At the r2SCAN level, tetragonal Zr2PdH2 (space group I4/mmm, tetragonal) shows a Zr 4d orbital occupancy per atom of 3.0, a Zr 4d-band center vs. EF (occupied states) of -2.67 eV, a Pd 4d orbital occupancy per atom of 9.2, a Pd 4d-band center vs. EF (occupied states) of -3.83 eV, a H 1s orbital occupancy per atom of 1.1 and a H 1s-band center vs. EF (occupied states) of -6.22 eV.